Bi₃GaO₆ (bismuth gallium oxide) [P2₁/c]; r²SCAN; second-order elastic constant C44 46.0 GPa; second-order elastic constant C55 66.7 GPa; second-order elastic constant C66 49.4 GPa; second-order elastic constant C15 -9.0 GPa; second-order elastic constant C25 -5.3 GPa; second-order elastic constant C35 23.4 GPa